Ge(100)-(2×1), with one H on each dimer atom, reaction Ge-H* + ZrCl4 → Ge-ZrCl3* + HCl (ligand exchange on a hydrogen-ended surface), 1.28 nm² cell | r2SCAN+rVV10 (remark: not checked against measurements) | E_ads of the unreacted molecule (negative = bound) -0.57 eV | reaction energy from separated reactants to separated products 1.08 eV | ΔE_rxn from the separated reactants to the adsorbed products, prior to desorption 0.65 eV | product desorption energy 0.43 eV
α-cristobalite SiO2(101) with 4.9 single silanols per nm², reaction O-Cu(hfac)* + N2H4 → O-Cu(NHNH2)* + Hhfac (co-reactant's ligand exchange; following O-H* + Cu(hfac)2 → O-Cu(hfac)* + Hhfac; the grafted Cu is bonded to one O of the surface), 1.63 nm² cell | RPBE//r2SCAN+rVV10 (remark: not checked against measurements) | E_ads of the unreacted molecule (negative = bound) -0.77 eV | reaction energy from separated reactants to separated products -0.44 eV | overall reaction energy at the best site found, separated reactants to separated products -0.48 eV | ΔE_rxn from the separated reactants to the adsorbed products, prior to desorption 0.41 eV | product desorption energy -0.85 eV